DFT results

With DFT (r2SCAN), we obtain for Be2Mo2BN5 (space group R3m, rhombohedral) a magnetic moment per atom of 0.00 μB per atom.

With r2SCAN+U, we obtain for Zn8Fe2O11 (space group P2, monoclinic) a magnetic moment per atom of 0.00 μB per atom.

Calculations on Mg2Cr2S5 (space group C2/m, monoclinic) with r2SCAN+rVV10 (remark: the magnetic order is undecided) yield a magnetic moment per atom of 0.58 μB per atom.

Calculations on NaTlFeSc2S5 (space group P3m1) with DFT (r2SCAN) yield a magnetic moment per atom of 0.00 μB per atom.

Calculations on CdSiAsP (space group I2_12_12_1, orthorhombic) with hybrid DFT (HSE06) yield a magnetic moment per atom of 0.00 μB per atom.

With DFT (r2SCAN), we obtain for Cr7Ge (space group C2/m, monoclinic) (remark: the magnetic order is undecided) a magnetic moment per atom of 0.00 μB per atom.

Calculations on Ti2TcO6 (space group P-31m, trigonal) with DFT (r2SCAN) yield a magnetic moment per atom of 0.00 μB per atom.

With DFT (r2SCAN), we obtain for Li5N (space group P4_2/mnm, tetragonal) (remark: the magnetic order is undecided) a magnetic moment per atom of 0.09 μB per atom.

With r2SCAN+rVV10, we obtain for Li6Cd2O2(O2)3 (space group R3m, rhombohedral) a magnetic moment per atom of 0.00 μB per atom.

With DFT (r2SCAN), we obtain for Ni2AlZr2N5 (space group I4/mmm, tetragonal) a magnetic moment per atom of 0.00 μB per atom.

Calculations on Sc4B (space group I4/mmm, tetragonal) with DFT (r2SCAN) yield a magnetic moment per atom of 0.19 μB per atom.

With r2SCAN+U, we obtain for Na5Co4O9 (space group C2/m, monoclinic) (remark: the magnetic order is undecided) a magnetic moment per atom of 0.06 μB per atom.

With DFT (r2SCAN), we obtain for SrGaSn5 (space group C2/m, monoclinic) a magnetic moment per atom of 0.00 μB per atom.

Calculations on VCr2Cu (space group P2_1/m, monoclinic) with DFT (r2SCAN) yield a magnetic moment per atom of 0.00 μB per atom.

Calculations on Li12AgTi5Si6O29 (space group Cm, monoclinic) with DFT (r2SCAN) (remark: the magnetic order is undecided) yield a magnetic moment per atom of 0.02 μB per atom.

Calculations on Ti3BeO (space group Cmcm) with DFT (r2SCAN) yield a magnetic moment per atom of 0.00 μB per atom.